Simulation summary

Compound & Space group & System & Theory & Remark & Result \\
\hline
TiCr2 & Fd-3m & Ca substituting for Ti, 1 in 8 & LDA & - & near-Fermi-level density of states (DOS, window half-width ≈ 0.4 eV) 0.906 states/eV per atom \\
SnSbTe3 & No. 2 & neutral Te antisite on the Sn site, 30 atoms/cell & LDA & - & near-Fermi-level density of states (DOS, window half-width ≈ 0.4 eV) 0.395 states/eV per atom \\
La3Zn8GaIn3 & No. 1 & far configuration & LDA & - & near-Fermi-level density of states (DOS, window half-width ≈ 0.4 eV) 0.410 states/eV per atom \\
Ta2WSi2 & No. 127 & - & r²SCAN & - & near-Fermi-level density of states (DOS, window half-width ≈ 0.4 eV) 0.508 states/eV per atom \\
UFeGa & No. 189 & - & LDA & - & near-Fermi-level density of states (DOS, window half-width ≈ 0.4 eV) 1.704 states/eV per atom; maximum spin magnetic moment on a single atom 0.000 μ_B \\
HfZrGe2As2 & No. 99 & neutral Hf antisite on the Zr site, 24 atoms/cell & r²SCAN & - & near-Fermi-level density of states (DOS, window half-width ≈ 0.4 eV) 0.311 states/eV per atom \\
PtCu6Zn & No. 123 & neutral Zn antisite on the Cu site (site 1 of 2), 32 atoms/cell & r²SCAN & - & near-Fermi-level density of states (DOS, window half-width ≈ 0.4 eV) 0.274 states/eV per atom \\
Ru2CoCu2Al5 & No. 99 & - & r²SCAN & - & near-Fermi-level density of states (DOS, window half-width ≈ 0.4 eV) 0.385 states/eV per atom; DOS spin polarization near E_F 0.41 %; maximum spin magnetic moment on a single atom 0.673 μ_B \\
TiPd5Si & No. 123 & neutral Pd vacancy defect (11-fold site), 28 atoms/cell & GGA-PBEsol & - & near-Fermi-level density of states (DOS, window half-width ≈ 0.4 eV) 0.552 states/eV per atom \\
Y2Ni4ZnAs3 & P-4m2 & neutral Ni vacancy (site 3 of 3), 30-atom cell & HSE & - & near-Fermi-level density of states (DOS, window half-width ≈ 0.4 eV) 0.375 states/eV per atom \\
Sn2Cd3SeTe4 & I4/mmm & - & TPSS & - & near-Fermi-level density of states (DOS, window half-width ≈ 0.4 eV) 0.206 states/eV per atom \\
Ag6ZnGa5 & No. 12 & neutral Ga antisite on the Ag site (site 2 of 2), 36 atoms/cell & r²SCAN & - & near-Fermi-level density of states (DOS, window half-width ≈ 0.4 eV) 0.311 states/eV per atom \\
ZrTiGeSi3 & C2221 & - & GGA-PBEsol & - & near-Fermi-level density of states (DOS, window half-width ≈ 0.4 eV) 0.375 states/eV per atom \\
Y4C5 & No. 55 & Ge-for-C substitution (site 3 of 3), on 1 of 20 sublattice sites & r²SCAN+SOC & - & near-Fermi-level density of states (DOS, window half-width ≈ 0.4 eV) 0.298 states/eV per atom \\
ZrAuGa2 & No. 123 & - & HSE & - & near-Fermi-level density of states (DOS, window half-width ≈ 0.4 eV) 0.316 states/eV per atom \\
ScNi6Si6 & No. 191 & - & r²SCAN & - & near-Fermi-level density of states (DOS, window half-width ≈ 0.4 eV) 0.468 states/eV per atom \\
Zr2CuTe4 & I41/amd & Zn substituting for Cu, 1 in 4 & SG4 & - & near-Fermi-level density of states (DOS, window half-width ≈ 0.4 eV) 0.478 states/eV per atom \\
ordered In3Se3.75S0.25 & No. 160 & - & BEEF-vdW & - & near-Fermi-level density of states (DOS, window half-width ≈ 0.4 eV) 0.182 states/eV per atom \\
Ti5NbC3N3 & No. 156 & - & r²SCAN+D3(BJ)-ATM & - & near-Fermi-level density of states (DOS, window half-width ≈ 0.4 eV) 0.330 states/eV per atom \\
InGa2Te4 & No. 82 & neutral Te vacancy defect, 35 atoms/cell & AM05 & - & near-Fermi-level density of states (DOS, window half-width ≈ 0.4 eV) 0.236 states/eV per atom \\
AlB2-type CrB2 & No. 191 & Zr-for-Cr substitution, on 1 of 8 sublattice sites & LDA & - & near-Fermi-level density of states (DOS, window half-width ≈ 0.4 eV) 0.645 states/eV per atom; DOS spin polarization near E_F 36.04 %; net spin magnetisation per cell 8.462 μ_B; maximum spin magnetic moment on a single atom 1.269 μ_B \\
ScPtAu & No. 107 & Ti-for-Sc substitution, 20% Ti-doped & M06-SX & - & near-Fermi-level density of states (DOS, window half-width ≈ 0.4 eV) 0.327 states/eV per atom \\
AlB2-type MnB2 & - & Pd-for-Mn substitution, on 1 of 8 sublattice sites & HISS & not the ground state & near-Fermi-level density of states (DOS, window half-width ≈ 0.4 eV) 0.221 states/eV per atom; DOS spin polarization near E_F 41.81 %; net spin magnetisation per cell 27.74 μ_B; maximum spin magnetic moment on a single atom 4.047 μ_B \\
SrLa5In4 & P4/mmm & - & GGA-PBEsol & - & near-Fermi-level density of states (DOS, window half-width ≈ 0.4 eV) 1.056 states/eV per atom \\